Computed values

crystal, space group, functional, result
francisite-type ErCu3O2(SeO3)2Cl, -, DFT (r2SCAN), average self-force constant of Er 172 N/m; average self-force constant of Cu 216 N/m; average self-force constant of Se 529 N/m; average self-force constant of Cl 22 N/m; average self-force constant of O 237 N/m
Mg3FeSi2O8, Pmc21, r2SCAN+U, average self-force constant of Mg 170 N/m; average self-force constant of Fe 161 N/m; average self-force constant of Si 745 N/m; average self-force constant of O 292 N/m
NaInBr4, P212121, r2SCAN+rVV10, average self-force constant of Na 20 N/m; average self-force constant of In 174 N/m; average self-force constant of Br 66 N/m
Ca2HfSnN4, P2/m, DFT (r2SCAN), average self-force constant of Ca 150 N/m; average self-force constant of Hf 243 N/m; average self-force constant of Sn 239 N/m; average self-force constant of N 177 N/m